Computed values

crystal; theory; D [MHz]; isotropic ¹³C hyperfine coupling constant A_iso at C1 [MHz]; b(¹³C) at C1 [MHz]
NV⁻ in 3C-SiC with back Sn+Sn+Sn at (+0.1, +0.1, −1)% strain; PBE (216 sites); 1022; 76.5; 20.6